r2SCAN+rVV10 gives the reaction Al(acac)2* + F* + Hacac(g) → Al(acac)3* + HF(g) at a top Al atom (originally bonded to 2 O and 2 F) on amorphous Al2O3 with 7.2 F per nm² (1.11 nm² cell) (remark: not checked against measurements; a state may be metastable; crowded by its periodic images; one patch of a glass that a learned potential made; the surface is metastable, as it has a lower form) a ligand uptake energy (negative = exothermic) of 0.58 eV.

rev-vdW-DF2//r2SCAN+rVV10 predicts that the reaction Al* + pyridine(g) → Al(py)* (py = pyridine) at the added Al atom (originally bonded to 5 F) on defective α-AlF3(01-12) surface with one AlF3 added as an ad-unit (1.92 nm² cell) (remark: not checked against measurements; a state may be metastable) has a ligand uptake energy (negative = exothermic) of -1.21 eV.

r2SCAN+rVV10 gives the reaction Hf(NMe2)3* + F* + HNMe2(g) → Hf(NMe2)4* + HF(g) at a top Hf atom (originally bonded to 6 F) on HfF4 (100) (1.52 nm² cell) (remark: not checked against measurements; a state may be metastable) a ligand uptake energy (negative = exothermic) of 0.91 eV.

rev-vdW-DF2//r2SCAN+rVV10 predicts that the reaction Ni(OCH3)* + Cl* + CH3OH(g) → Ni(OCH3)2* + HCl(g) at a top Ni atom (originally bonded to 5 Cl) on NiCl2 (10-14) (1.44 nm² cell) (remark: not checked against measurements; its electronic state is in doubt) has a ligand uptake energy (negative = exothermic) of 0.51 eV.

r2SCAN+rVV10 predicts that the reaction Hf* + F* + HCl(g) → HfCl* + HF(g) at a top Hf atom (originally bonded to already come out onto the surface, 6.3 Å from its site, and has 6 F) on fluorinated monoclinic HfO2(-111), with 18.3 F per nm² (in a rebuilt form of the surface, 1.31 nm² cell) (remark: not checked against measurements; the surface has many rebuilt forms, and lower ones may exist; the surface is metastable, as it has a lower form) has a ligand uptake energy (negative = exothermic) of 0.22 eV.

HSE06-D3(BJ)//r2SCAN+rVV10 predicts that the reaction Zr(hfac)3* + F* + Hhfac(g) → Zr(hfac)4* + HF(g) at a top Zr atom (originally bonded to already come out onto the surface, 6.4 Å from its site, and has 6 F) on fluorinated monoclinic ZrO2(-111), with 18.0 F per nm² (in a rebuilt form of the surface, 1.33 nm² cell) (remark: not checked against measurements; crowded by its periodic images; the surface has many rebuilt forms, and lower ones may exist; the surface is metastable, as it has a lower form) has a ligand uptake energy (negative = exothermic) of 1.06 eV.

RPBE//r2SCAN+rVV10 gives the reaction Zn* + PMe3(g) → Zn(PMe3)* at a top Zn atom (originally bonded to 4 Cl) on δ-ZnCl2 (100) slab (1.82 nm² cell) (remark: not checked against measurements) a ligand uptake energy (negative = exothermic) of -0.26 eV.

rev-vdW-DF2//r2SCAN+rVV10 gives the reaction Ti(hfac)3* + Hhfac(g) → Ti(hfac)4* + H* (on O) at a top Ti atom (originally bonded to 5 O) on clean anatase TiO2(101) (1.55 nm² cell) (remark: not checked against measurements; a state may be metastable; crowded by its periodic images) a ligand uptake energy (negative = exothermic) of -0.02 eV.

ωB97M-V//r2SCAN+rVV10 predicts that the reaction LaCl2* + F* + SiCl4(g) → LaCl3* + SiFCl3(g) at a top La atom (originally bonded to 9 F) on LaF3(0001) (1.33 nm² cell) (remark: not checked against measurements) has a ligand uptake energy (negative = exothermic) of -0.70 eV.

RPBE//r2SCAN+rVV10 predicts that the reaction Sc(CO)* + CO(g) → Sc(CO)2* at a top Sc atom (originally bonded to 5 F) on five-coordinate site of ScF3(100) (1.62 nm² cell) (remark: not checked against measurements; a state may be metastable) has a ligand uptake energy (negative = exothermic) of 1.45 eV.

ωB97M-V//r2SCAN+rVV10 predicts that the reaction Ga* + DME(g) → Ga(DME)* (DME = 1,2-dimethoxyethane) at a top Ga atom (originally bonded to 3 F and 2 O) on fluorinated beta-Ga2O3(010), 11.6 F/nm² (1.37 nm² cell) (remark: not checked against measurements; the surface is metastable, as it has a lower form) has a ligand uptake energy (negative = exothermic) of -2.21 eV.

RPBE//r2SCAN+rVV10 gives the reaction Hf* + F* + H2(g) → HfH* + HF(g) at the added Hf atom (originally bonded to 6 F) on HfF4(100) surface with one added formula unit of HfF4 (1.52 nm² cell) (remark: not checked against measurements) a ligand uptake energy (negative = exothermic) of 2.35 eV.

rev-vdW-DF2//r2SCAN+rVV10 gives the reaction Zn(CH3COO)* + F* + CH3COOH(g) → Zn(CH3COO)2* + HF(g) at a top Zn atom (originally bonded to 4 F and 1 O) on fluorinated (10-10)-oriented wurtzite ZnO, fluorine areal density 11.9×10¹⁴ cm⁻² (1.34 nm² cell) (remark: not checked against measurements; the surface is metastable, as it has a lower form) a ligand uptake energy (negative = exothermic) of -0.79 eV.

HSE06-D3(BJ)//r2SCAN+rVV10 gives the reaction Mg* + Cl* + iPrOH(g) → Mg(OiPr)* + HCl(g) at a top Mg atom (originally bonded to 5 Cl) on MgCl2(10-14) (1.56 nm² cell) (remark: not checked against measurements) a ligand uptake energy (negative = exothermic) of 0.39 eV.